Relaxed structures from a DFT study of interstitial Ag at the perfect screw dislocation in Ge (Fd-3m)

They can include metastable forms and reference structures, such as a clean host or a free molecule. Learned potentials proposed many of the starting structures, and made any amorphous part.

The defect in the dipole's cell (AgGe576, net moment 0.8 μB), relaxed in r2SCAN:
577
Lattice="21.2816 -19.7002 2.0054 20.7081 19.7002 -2.014 0 0 16.0607" pbc="T T T"
Ge 30.152 10.283 -0.962
Ge 13.862 6.899 -0.661
Ge 27.812 7.04 -0.707
Ge 13.867 9.358 -0.733
Ge 27.825 9.492 -0.731
Ge 16.186 10.194 -0.586
Ge 23.17 10.285 -0.55
Ge 16.187 12.653 -0.564
Ge 25.483 13.596 -0.596
Ge 18.551 6.13 -0.483
Ge 25.503 6.197 -0.524
Ge 20.862 6.978 -0.462
Ge 20.855 9.437 -0.516
Ge 23.166 12.746 -0.514
Ge 18.5 13.5 -0.485
Ge 18.478 15.959 -0.368
Ge 18.584 3.673 -0.332
Ge 20.784 16.816 -0.334
Ge 20.719 19.272 -0.093
Ge 16.449 0.373 -0.027
Ge 40.813 0.396 -0.035
Ge 30.077 0.586 0.002
Ge 14.192 -0.482 0.059
Ge 5.841 0.477 0.074
Ge 36.103 3.588 0.064
Ge 32.264 3.859 0.094
Ge 25.75 -3.667 0.413
Ge 14.116 -2.943 0.381
Ge 5.716 2.924 0.351
Ge 28.073 -2.829 0.559
Ge 8.048 3.67 0.609
Ge 11.835 -3.873 0.672
Ge 8.046 6.149 0.72
Ge 11.819 -6.291 0.759
Ge 30.447 -6.97 0.861
Ge 10.355 9.418 0.999
Ge 31.303 9.574 1.046
Ge 9.459 -6.962 1.099
Ge 10.36 6.951 1.081
Ge 31.268 7.16 1.056
Ge 32.752 -6.145 1.203
Ge 12.689 10.199 1.221
Ge 32.735 -3.642 1.284
Ge 28.951 6.3 1.309
Ge 26.664 10.306 1.321
Ge 7.066 -2.769 1.437
Ge 12.757 2.79 1.399
Ge 28.773 3.867 1.443
Ge 15.05 6.098 1.394
Ge 17.364 9.389 1.435
Ge 24.343 9.474 1.444
Ge 26.668 12.771 1.363
Ge 14.998 13.501 1.408
Ge 35.071 -2.912 1.511
Ge 17.37 6.932 1.496
Ge 24.342 7.014 1.493
Ge 19.678 10.236 1.487
Ge 19.672 12.694 1.515
Ge 21.984 13.542 1.515
Ge 4.753 -3.638 1.558
Ge 15.072 3.637 1.557
Ge 22.031 6.164 1.558
Ge 21.957 15.999 1.641
Ge 10.761 -0.568 1.673
Ag 31.887 -0.094 1.67
Ge 19.756 2.849 1.712
Ge 26.557 2.921 1.673
Ge 22.057 3.704 1.7
Ge 34.925 -0.442 1.754
Ge 37.28 0.379 1.899
Ge 26.645 0.46 1.943
Ge 17.541 -0.459 2.042
Ge 24.386 -0.411 2.013
Ge 2.293 0.437 1.963
Ge 12.978 0.367 1.975
Ge 19.84 0.396 1.993
Ge 6.982 -0.335 2.102
Ge 20.067 -16.848 2.228
Ge 37.147 2.823 2.166
Ge 22.365 -15.988 2.27
Ge 22.229 -3.71 2.306
Ge 17.594 -2.915 2.28
Ge 22.323 -13.53 2.415
Ge 19.947 -7.012 2.437
Ge 22.262 -6.167 2.448
Ge 15.287 -3.757 2.389
Ge 24.535 -2.858 2.353
Ge 4.55 3.74 2.367
Ge 15.325 -13.651 2.537
Ge 17.647 -12.788 2.457
Ge 24.636 -12.686 2.497
Ge 17.637 -10.322 2.521
Ge 24.631 -10.226 2.536
Ge 19.956 -9.473 2.474
Ge 15.298 -6.212 2.528
Ge 26.95 -6.921 2.617
Ge 10.626 -2.89 2.619
Ge 26.947 -9.381 2.677
Ge 29.3 -3.645 2.694
Ge 9.208 3.01 2.74
Ge 32.282 3.903 2.658
Ge 12.965 -9.48 2.755
Ge 12.984 -7.033 2.754
Ge 29.288 -6.122 2.813
Ge 9.109 0.602 3.036
Ge 32.456 6.305 2.981
Ge 30.136 10.342 3.112
Ge 33.968 -7.041 3.205
Ge 8.291 -6.115 3.185
Ge 11.548 6.109 3.158
Ge 8.313 -3.643 3.288
Ge 11.556 3.639 3.31
Ge 13.863 9.393 3.279
Ge 27.818 9.515 3.324
Ge 31.592 -2.829 3.359
Ge 30.029 0.686 3.351
Ge 30.053 3.114 3.354
Ge 13.871 6.926 3.355
Ge 27.803 7.057 3.36
Ge 16.186 10.212 3.414
Ge 16.179 12.674 3.424
Ge 25.48 13.583 3.409
Ge 36.263 -3.728 3.526
Ge 18.545 6.119 3.53
Ge 25.493 6.213 3.513
Ge 20.852 9.43 3.495
Ge 23.167 10.277 3.465
Ge 23.165 12.736 3.498
Ge 18.495 13.512 3.52
Ge 38.58 -2.911 3.648
Ge 3.551 -2.839 3.622
Ge 16.266 2.812 3.626
Ge 20.857 6.97 3.552
Ge 18.476 15.972 3.635
Ge 18.577 3.661 3.683
Ge 25.461 3.756 3.677
Ge 20.782 16.823 3.674
Ge 23.183 2.888 3.755
Ge 38.516 -0.453 3.865
Ge 27.893 -0.371 3.939
Ge 40.824 0.401 3.935
Ge 20.706 19.278 3.929
Ge 3.39 -0.395 3.957
Ge 21.001 -0.431 4.03
Ge 16.31 0.366 3.996
Ge 23.282 0.431 4.006
Ge 33.906 0.426 3.954
Ge 5.646 0.46 4.049
Ge 13.992 -0.496 4.11
Ge 23.531 -16.811 4.248
Ge 18.794 -16.033 4.22
Ge 18.758 -3.739 4.304
Ge 21.063 -2.885 4.282
Ge 36.021 3.658 4.294
Ge 18.822 -13.577 4.439
Ge 21.142 -12.731 4.431
Ge 18.784 -6.197 4.438
Ge 25.727 -3.655 4.43
Ge 14.115 -2.941 4.396
Ge 5.724 2.922 4.363
Ge 33.675 2.871 4.412
Ge 25.807 -13.504 4.506
Ge 21.13 -10.27 4.483
Ge 16.47 -9.495 4.546
Ge 23.45 -9.427 4.527
Ge 16.47 -7.035 4.52
Ge 23.442 -6.965 4.482
Ge 31.731 -0.554 4.543
Ge 14.131 -12.791 4.623
Ge 25.762 -6.121 4.58
Ge 28.046 -2.804 4.561
Ge 28.128 -12.688 4.683
Ge 14.153 -10.333 4.695
Ge 28.126 -10.231 4.699
Ge 11.781 -3.68 4.652
Ge 7.998 3.858 4.662
Ge 8.002 6.277 4.75
Ge 11.774 -6.156 4.766
Ge 30.462 -6.989 4.882
Ge 30.455 -9.449 4.956
Ge 31.306 7.054 5.048
Ge 10.362 9.421 5.014
Ge 10.357 6.963 5.088
Ge 31.33 9.498 5.052
Ge 9.446 -6.911 5.16
Ge 32.816 -6.289 5.204
Ge 32.831 -3.861 5.276
Ge 28.997 6.216 5.331
Ge 12.693 10.197 5.262
Ge 26.64 10.334 5.348
Ge 7.077 -2.814 5.423
Ge 12.77 2.752 5.448
Ge 15.049 6.084 5.407
Ge 17.363 9.389 5.438
Ge 26.647 12.788 5.393
Ge 15.019 13.473 5.427
Ge 35.106 -2.917 5.547
Ge 28.956 3.744 5.478
Ge 17.368 6.928 5.507
Ge 24.33 7.021 5.522
Ge 24.331 9.48 5.47
Ge 19.679 10.237 5.497
Ge 19.674 12.698 5.52
Ge 21.99 13.547 5.524
Ge 4.759 -3.659 5.56
Ge 15.083 3.617 5.577
Ge 22.022 6.17 5.58
Ge 21.967 16.008 5.646
Ge 9.08 0.551 5.677
Ge 19.739 2.852 5.739
Ge 26.657 2.93 5.673
Ge 22.035 3.712 5.738
Ge 35.186 -0.445 5.847
Ge 37.451 0.381 5.942
Ge 17.536 -0.462 6.009
Ge 6.864 -0.385 5.965
Ge 24.477 -0.397 6.035
Ge 2.297 0.434 6.017
Ge 19.819 0.396 5.983
Ge 26.78 0.478 5.955
Ge 12.863 0.324 6.142
Ge 20 -16.845 6.198
Ge 37.246 2.825 6.239
Ge 22.323 -15.999 6.254
Ge 22.235 -3.698 6.326
Ge 17.585 -2.916 6.287
Ge 22.32 -13.541 6.424
Ge 15.282 -3.765 6.409
Ge 24.544 -2.844 6.381
Ge 4.542 3.737 6.36
Ge 17.646 -12.759 6.474
Ge 24.636 -12.699 6.51
Ge 17.641 -10.3 6.538
Ge 24.625 -10.24 6.548
Ge 19.96 -9.46 6.493
Ge 19.952 -7.002 6.456
Ge 15.299 -6.221 6.536
Ge 22.267 -6.157 6.466
Ge 15.324 -13.589 6.58
Ge 26.943 -6.961 6.625
Ge 9.21 2.877 6.605
Ge 12.971 -9.49 6.737
Ge 26.951 -9.427 6.684
Ge 12.976 -7.03 6.717
Ge 29.267 -3.683 6.687
Ge 32.494 3.651 6.712
Ge 29.271 -6.151 6.821
Ge 10.626 -3.016 6.786
Ge 32.517 6.126 6.923
Ge 31.773 -0.659 7.134
Ge 10.73 -0.608 7.065
Ge 30.157 10.284 7.116
Ge 8.264 -6.097 7.235
Ge 31.626 -3.078 7.236
Ge 11.527 6.101 7.165
Ge 33.982 -7.049 7.266
Ge 11.515 3.63 7.292
Ge 27.811 7.062 7.338
Ge 13.871 9.352 7.292
Ge 27.821 9.509 7.313
Ge 8.271 -3.635 7.353
Ge 30.193 2.906 7.435
Ge 13.864 6.895 7.365
Ge 16.191 10.186 7.426
Ge 16.198 12.64 7.435
Ge 25.477 13.602 7.443
Ge 36.3 -3.771 7.531
Ge 25.508 6.204 7.521
Ge 20.85 9.442 7.517
Ge 23.164 10.291 7.488
Ge 23.159 12.752 7.521
Ge 18.506 13.496 7.535
Ge 3.571 -2.84 7.625
Ge 18.547 6.134 7.55
Ge 20.859 6.982 7.576
Ge 18.494 15.953 7.648
Ge 38.602 -2.919 7.669
Ge 16.278 2.822 7.659
Ge 18.58 3.677 7.712
Ge 25.525 3.746 7.686
Ge 20.796 16.815 7.686
Ge 23.221 2.891 7.76
Ge 38.576 -0.466 7.919
Ge 33.915 0.332 7.861
Ge 20.744 19.27 7.922
Ge 3.529 -0.392 7.975
Ge 20.971 -0.428 8.029
Ge 27.844 -0.397 8.048
Ge 16.449 0.375 8.006
Ge 23.266 0.434 7.991
Ge 40.849 0.401 7.972
Ge 14.192 -0.481 8.093
Ge 5.846 0.47 8.097
Ge 23.517 -16.808 8.24
Ge 18.854 -16.021 8.256
Ge 18.752 -3.732 8.318
Ge 21.056 -2.882 8.296
Ge 30.048 0.574 8.347
Ge 36.087 3.625 8.342
Ge 18.832 -13.566 8.449
Ge 21.148 -12.725 8.441
Ge 25.741 -3.671 8.441
Ge 14.117 -2.943 8.413
Ge 5.722 2.919 8.365
Ge 25.808 -13.507 8.527
Ge 21.136 -10.267 8.496
Ge 23.454 -9.426 8.54
Ge 16.462 -7.036 8.54
Ge 23.445 -6.967 8.495
Ge 18.777 -6.192 8.454
Ge 16.469 -9.495 8.568
Ge 25.765 -6.133 8.589
Ge 28.059 -2.825 8.588
Ge 33.777 2.755 8.572
Ge 8.05 3.665 8.63
Ge 14.141 -12.776 8.65
Ge 28.12 -12.673 8.749
Ge 14.141 -10.307 8.717
Ge 28.121 -10.221 8.744
Ge 11.836 -3.874 8.706
Ge 8.045 6.143 8.748
Ge 11.822 -6.293 8.795
Ge 30.461 -6.992 8.893
Ge 30.459 -9.455 8.974
Ge 31.36 6.947 9.032
Ge 10.356 9.404 9.03
Ge 10.359 6.941 9.111
Ge 31.363 9.419 9.05
Ge 9.464 -6.961 9.163
Ge 32.79 -6.228 9.236
Ge 32.815 -3.768 9.322
Ge 28.996 6.285 9.315
Ge 12.695 10.166 9.259
Ge 12.75 2.79 9.432
Ge 29.028 3.866 9.424
Ge 15.045 6.102 9.428
Ge 26.663 10.31 9.362
Ge 26.665 12.775 9.402
Ge 15.03 13.423 9.432
Ge 35.144 -2.995 9.55
Ge 7.062 -2.77 9.482
Ge 17.364 6.938 9.527
Ge 24.347 7.016 9.534
Ge 17.357 9.396 9.465
Ge 24.342 9.477 9.482
Ge 19.672 10.24 9.52
Ge 19.665 12.698 9.547
Ge 21.976 13.547 9.549
Ge 4.745 -3.633 9.593
Ge 15.063 3.639 9.591
Ge 22.035 6.167 9.595
Ge 10.758 -0.567 9.708
Ge 26.737 2.919 9.678
Ge 21.95 16.004 9.676
Ge 35.117 -0.556 9.8
Ge 19.762 2.853 9.755
Ge 22.069 3.707 9.751
Ge 37.399 0.354 9.935
Ge 24.381 -0.401 10.047
Ge 2.312 0.436 9.984
Ge 12.975 0.367 10.008
Ge 19.836 0.399 10.031
Ge 26.643 0.452 9.976
Ge 17.537 -0.459 10.078
Ge 6.974 -0.336 10.139
Ge 20.075 -16.842 10.208
Ge 37.376 2.813 10.22
Ge 22.371 -15.983 10.265
Ge 22.233 -3.704 10.336
Ge 17.592 -2.916 10.313
Ge 22.322 -13.528 10.439
Ge 15.286 -3.763 10.422
Ge 24.538 -2.85 10.382
Ge 4.564 3.74 10.378
Ge 17.657 -12.769 10.492
Ge 24.635 -12.687 10.523
Ge 19.963 -9.465 10.506
Ge 19.951 -7.006 10.467
Ge 22.266 -6.162 10.478
Ge 15.337 -13.611 10.594
Ge 17.645 -10.308 10.556
Ge 24.63 -10.228 10.563
Ge 26.951 -6.93 10.642
Ge 15.298 -6.22 10.561
Ge 26.946 -9.387 10.704
Ge 29.311 -3.667 10.704
Ge 10.623 -2.892 10.652
Ge 12.983 -9.502 10.786
Ge 12.985 -7.051 10.786
Ge 29.29 -6.139 10.833
Ge 9.199 3.009 10.771
Ge 32.625 3.606 10.868
Ge 30.094 0.609 10.95
Ge 32.569 6.082 10.972
Ge 9.103 0.601 11.071
Ge 30.185 10.233 11.125
Ge 33.987 -7.088 11.249
Ge 8.294 -6.124 11.237
Ge 11.544 6.106 11.191
Ge 8.313 -3.648 11.334
Ge 31.643 -2.948 11.308
Ge 11.547 3.638 11.343
Ge 13.86 9.388 11.326
Ge 27.838 9.491 11.344
Ge 30.253 3.002 11.353
Ge 13.867 6.923 11.396
Ge 27.84 7.035 11.374
Ge 25.474 13.585 11.443
Ge 36.328 -3.838 11.537
Ge 25.525 6.199 11.535
Ge 20.846 9.433 11.528
Ge 16.186 10.2 11.46
Ge 23.161 10.281 11.496
Ge 16.182 12.656 11.479
Ge 23.158 12.74 11.531
Ge 18.539 6.125 11.562
Ge 20.852 6.974 11.583
Ge 18.494 13.503 11.563
Ge 38.614 -2.94 11.677
Ge 3.544 -2.835 11.658
Ge 16.257 2.812 11.657
Ge 18.566 3.665 11.713
Ge 25.573 3.74 11.683
Ge 18.476 15.961 11.683
Ge 20.779 16.82 11.719
Ge 23.257 2.89 11.776
Ge 38.595 -0.484 11.898
Ge 27.985 -0.351 11.921
Ge 34.109 0.269 11.889
Ge 3.383 -0.391 11.994
Ge 16.305 0.365 12.029
Ge 23.292 0.435 12.042
Ge 40.883 0.389 11.969
Ge 20.707 19.273 11.988
Ge 31.851 -0.604 12.089
Ge 13.987 -0.5 12.143
Ge 21.007 -0.426 12.065
Ge 5.639 0.465 12.085
Ge 23.552 -16.81 12.246
Ge 18.948 -16.023 12.253
Ge 18.763 -3.737 12.336
Ge 21.069 -2.882 12.314
Ge 36.281 3.634 12.279
Ge 25.747 -3.646 12.448
Ge 14.112 -2.947 12.428
Ge 5.713 2.926 12.394
Ge 18.843 -13.569 12.471
Ge 25.809 -13.505 12.531
Ge 21.156 -12.72 12.463
Ge 21.141 -10.26 12.515
Ge 23.451 -6.958 12.509
Ge 18.787 -6.195 12.47
Ge 16.479 -9.496 12.585
Ge 23.46 -9.419 12.557
Ge 16.473 -7.037 12.554
Ge 25.771 -6.114 12.604
Ge 28.067 -2.788 12.562
Ge 34.093 2.638 12.59
Ge 14.172 -12.795 12.671
Ge 28.128 -12.692 12.71
Ge 14.165 -10.338 12.739
Ge 28.124 -10.237 12.727
Ge 11.778 -3.691 12.681
Ge 7.99 3.859 12.694
Ge 11.776 -6.171 12.793
Ge 7.998 6.278 12.781
Ge 30.456 -7.002 12.909
Ge 30.452 -9.459 12.984
Ge 10.356 9.424 13.048
Ge 31.377 6.868 13.098
Ge 10.353 6.964 13.121
Ge 31.371 9.368 13.081
Ge 9.469 -6.986 13.179
Ge 32.81 -6.321 13.23
Ge 32.823 -3.906 13.289
Ge 29.023 6.183 13.345
Ge 12.683 10.208 13.306
Ge 15.046 6.083 13.443
Ge 26.649 10.32 13.365
Ge 26.652 12.776 13.413
Ge 35.151 -3.092 13.537
Ge 7.069 -2.805 13.454
Ge 12.763 2.751 13.478
Ge 29.093 3.723 13.467
Ge 17.364 6.929 13.545
Ge 24.338 7.013 13.535
Ge 17.36 9.391 13.484
Ge 24.335 9.473 13.489
Ge 19.677 10.237 13.534
Ge 15.012 13.456 13.488
Ge 4.753 -3.655 13.595
Ge 15.076 3.616 13.61
Ge 22.026 6.167 13.6
Ge 19.672 12.697 13.562
Ge 21.986 13.548 13.561
Ge 9.075 0.553 13.713
Ge 26.757 2.915 13.703
Ge 22.047 3.709 13.737
Ge 21.963 16.008 13.689
Ge 35.283 -0.683 13.778
Ge 19.746 2.85 13.752
Ge 37.482 0.342 13.943
Ge 17.536 -0.465 14.039
Ge 6.856 -0.378 14.001
Ge 19.82 0.396 14.013
Ge 26.844 0.464 13.955
Ge 24.517 -0.393 14.053
Ge 2.296 0.435 14.066
Ge 20.13 -16.854 14.216
Ge 12.859 0.323 14.172
Ge 37.478 2.811 14.213
Ge 22.409 -15.994 14.277
Ge 17.584 -2.92 14.317
Ge 15.28 -3.771 14.44
Ge 22.25 -3.693 14.354
Ge 24.565 -2.841 14.405
Ge 4.546 3.741 14.407
Ge 22.337 -13.537 14.454
Ge 17.662 -12.761 14.518
Ge 24.647 -12.692 14.539
Ge 19.969 -9.457 14.526
Ge 19.959 -6.998 14.487
Ge 22.276 -6.153 14.495
Ge 15.348 -13.619 14.626
Ge 17.652 -10.301 14.576
Ge 24.631 -10.235 14.578
Ge 15.296 -6.229 14.568
Ge 9.202 2.88 14.64
Ge 26.955 -9.422 14.713
Ge 12.971 -7.04 14.749
Ge 26.944 -6.958 14.651
Ge 29.257 -3.675 14.69
Ge 31.686 -0.612 14.654
Ge 12.97 -9.502 14.766
Ge 29.265 -6.142 14.841
Ge 10.625 -3.019 14.811
Ge 10.727 -0.61 15.093
Ge 34.026 2.587 15.146
Ge 8.268 -6.112 15.233
Ge 31.596 -2.997 15.181
Ge 11.525 6.103 15.197
Ge 32.48 6.157 15.187
Ge 33.962 -7.03 15.315
Ge 11.511 3.631 15.324
Ge 8.273 -3.646 15.364
Ge 36.282 -3.793 15.598
Ge 33.881 0.191 15.586
Ge 30.053 2.989 15.623
Ge 38.582 -2.93 15.714
Ge 3.566 -2.838 15.663
Ge 16.281 2.819 15.681
Ge 25.505 3.738 15.667
Ge 23.207 2.884 15.76
Ge 38.528 -0.476 15.967
Ge 3.526 -0.391 16.02
Ge 23.284 0.427 16.007
Ge 20.982 -0.431 16.053
Ge 27.867 -0.404 16.09
Ge 23.525 -16.808 16.298
Ge 19.019 -16.024 16.262
Ge 18.754 -3.735 16.346
Ge 21.061 -2.885 16.323
Ge 18.859 -13.574 16.481
Ge 21.165 -12.719 16.474
Ge 21.146 -10.263 16.528
Ge 23.45 -6.963 16.527
Ge 18.776 -6.195 16.483
Ge 25.81 -13.502 16.561
Ge 16.461 -9.502 16.601
Ge 23.461 -9.421 16.572
Ge 16.459 -7.041 16.571
Ge 25.77 -6.128 16.619
Ge 14.11 -12.787 16.701
Ge 14.128 -10.313 16.749
Ge 28.122 -12.666 16.781
Ge 28.121 -10.212 16.776
Ge 30.457 -9.438 17.005
